- gas-phase dissociation SnCl3(NHMe) → SnCl3 + NHMe: B2GP-PLYP-D3(BJ)//ωB97X-D3(BJ) (remark: not checked against measurements) bond strength (BDE, 0 K) 2.74 eV
- molybdenum silicide (MoSi₂) (I4/mmm), (112) slab, C11b phase, 15.7 Å thick slab, relaxed (1×1) surface cell, cleaved across a 0.67 Å interlayer spacing, both faces Si-terminated: r2SCAN work function Φ 4.8 eV; vs experimental value: MoSi2 (I4/mmm): work function 4.73 eV
- lithium carbide (LiC₆) (P6/mmm), relaxed using the r2SCAN functional: r2SCAN + Boltzmann transport with a constant relaxation time (remark: this method missed its lab check on Hall coefficients for a constant mean free path; so anisotropic that a polycrystal's value can lie far from the mean) low-field Hall coefficient R_0 for H ∥ a at T = 295 K -2.73 ×10⁻¹⁰ m³/C, ordinary Hall coefficient R_0 in the low-field limit (T = 295 K, H ∥ c, negative for electrons) 0.520 ×10⁻¹⁰ m³/C, ordinary ⟨R_H⟩ (295 K, B → 0, orientation average) -1.64 ×10⁻¹⁰ m³/C
- Pt (Fm3̄m), unsupported (111) film with a thickness of 1.81 nm, made, 8 ML thick: PBEsol electronic density of states at the Fermi energy, N(E_F) 2.22 states/(eV atom)
- non-crystalline InGaZnO₄, O atom (neighbours Ga at 1.90 Å (which has 4 O), Ga at 2.06 Å (5 O), In at 2.32 Å (5 O), In at 2.32 Å (5 O); 2.76 Å from the defect) at an O vacancy holding one H (charge +1; as H on metal; the missing O was bonded to 3 In and 1 Zn; nearest metals Zn at 1.8 Å, In at 2.1 Å, In at 2.4 Å, In at 2.5 Å and Ga at 3.6 Å): HSE06 on r2SCAN geometries (remark: such values missed their lab check; a learned potential made the glass) ¹⁷O QCC (C_Q) 2.76 MHz, quadrupolar asymmetry parameter η_Q 0.48
- gaseous Pt(acac)⁺, singlet, cation of: (acetylacetonato)platinum: ωB97X-D3(BJ) Pt–O distance (center to ligand) 1.900 Å, θ(O–Pt–O) 100 degrees
- amorphous HfO2 with 6.7 OH per nm², dimethylbis(methylcyclopentadienyl)hafnium adsorbed on a full inhibitor layer of acetic acid (bound by AcOH + OH* → C2H3O2* + H2O; 6.7 per nm²), 1.19 nm² cell: transition-state theory on optB88-vdW//r2SCAN+rVV10 (remark: not checked against measurements; one patch of a glass that a learned potential made; with estimated vibrations) Arrhenius E_des for intact molecular desorption at 250 °C 0.98 eV, lg(k_des/s⁻¹), molecular desorption, T = 150 °C 6.7, lg(k_des/s⁻¹), molecular desorption, T = 250 °C 9.0, lg(k_des/s⁻¹), molecular desorption, T = 350 °C 10.5
- the reaction Si2H6* + F* → SiH3SiH2* + HF* on Mo(110) precovered with 7.1 F per nm², 1.12 nm² cell: optB88-vdW//rev-vdW-DF2 (remark: not checked against measurements; the layer rearranges into a higher form than its reference, and a lower one may exist; an adsorbate has partly split; an adsorbed state may be short-lived; it may split as it lands) energy of reaction with all species adsorbed separately 0.12 eV